## NbO5V (Pmn21, No. 31), Mo replacing Nb (Mo_Nb), Mo doping level: 25%
HSE06 results
remark: doubtful: differences from other cells or methods may come from unequal k-meshes, smearings or other settings
largest on-site spin moment: 0.736 Bohr magnetons

## Bi2Sb4SeTe8 (P3m1, No. 156), neutral vacant Bi site (Va_Bi) (site 1 of 2), periodic cell with 45 atoms
r2SCAN+D3(BJ) results
mean outward relaxation of the nearest neighbours around the defect: -0.058 angstrom
maximum displacement of a host atom from its unrelaxed position: 0.358 angstrom

## HfPdNiAl (P63mc), Cu substituting for Ni, 1 in 8
PBEsol results
energy of substitution: 0.5 eV

## CrFeSiV (F-43m, No. 216)
r2SCAN results
remark: doubtful
E_form: -0.3 eV atom⁻¹

## Zr6Al2InN3 (Cmcm)
PBEsol results
V/N: 16 Å^3/atom

## Ga2In4P5Sb (C2/m, No. 12)
r2SCAN results
average distance from Sb to its 6 nearest neighbors: 2.944 angstrom
average distance from P to its 6 nearest neighbors: 2.713 angstrom

## Sr2CuO3 (Immm), Ag substituting for Sr, 1 in 10
r2SCAN results
energy of substitution: 5.6 eV

## Pt2AuAg3 (P-3m1)
HSE06 results
calculated bandgap energy: 0.0 eV

## Cu3O6V (Cmc21, No. 36), (100) slab, 7.9 Å slab
HSEsol results
ionization energy: 8.1 eV

## Al3CuRu2 (P4/mmm, No. 123)
HSEsol results
N(E) within ~0.4 eV of E_F: 0.216 states/eV per atom

## Cu2GeHgSe2Te2 (Fmm2, No. 42), (110) slab, 14.9 Å slab
HSE06 results
remark: doubtful
electron affinity χ: 4.6 eV

## Cu5Ni (Amm2, No. 38), (010) slab, 3.8 Å slab
HSE06 results
calculated bandgap energy: 0.0 eV

## AlN6Sc4Y (C2/m, No. 12), Sr replacing Sc (Sr_Sc) (site 1 of 2), 1/16 substitution
optB88-vdW results
calculated maximum bandgap in the neighbourhood of the Fermi energy: 0.511 eV
calculated energy gap between occupied and unoccupied states: 0.000 eV

## OSSb2Se (C2/m, No. 12), 2D sheet, thickness of 2 layers
LDA results
ionization energy: 5.2 eV

## AlCd3InO6 (R3m, No. 160)
r2SCAN0 results
calculated maximum bandgap in the neighbourhood of the Fermi energy: 2.444 eV
calculated energy gap between occupied and unoccupied states: 2.444 eV

## Ru2ScZr (Fm-3m, No. 225), neutral vacant Sc site (Va_Sc), 32-atom simulation cell, with respect to the elemental phases
r2SCAN results
defect formation energy: 5.2 eV

## BaGa4Pd2Pt (R-3m, No. 166), In replacing Ga (In_Ga) (13-fold site), 1/16 substitution
r2SCAN results
lattice constant a: 4.324 angstrom
c: 29.49 angstrom
mean dopant-site bond length (CN = 13): 2.921 angstrom
relative variation of the volume per atom: 1.097 %

## CoFe4MnNi2 (P2/m, No. 10), neutral Mn-on-Co antisite defect (Mn_Co), 32-atom simulation cell, with respect to the elemental phases
HSE06 results
remark: doubtful: it includes the strain energy of another functional's geometry
defect formation energy: 2.3 eV

## Ni4AuS8 (F-43m)
HISS results
N(E) within ~0.4 eV of E_F: 0.368 states/eV per atom

## Ag2Cu5 (I4/mmm, No. 139), (101) slab, 8.2 Å slab
HSE12s results
remark: doubtful: the k-mesh, or the interpolation on it, may be too coarse
WF: 4.2 eV

## Al3B5N5P3 (Cm, No. 8)
r2SCAN+D3(BJ) results
m_h* (harmonic average over directions): 0.467 m_e

## Ag2Si4Y3 (C2/m, No. 12)
HSE06 results
remark: doubtful: it includes the strain energy of another functional's geometry
E_form: -0.7 eV atom⁻¹

## Au3Ag12In (P4/mmm), neutral Ag vacancy (site 5 of 5), 32-atom cell, from the pure elements
r2SCAN results
defect formation energy: 0.6 eV

## CaLa2P, slab cut parallel to the (11-20) plane, ~8 Å thick, indexed on the ordered crystal's axes, outermost Ca replaced by Mg
HSE12s+SOC results
remark: doubtful: this k-mesh is coarse for a metal
WF: 2.8 eV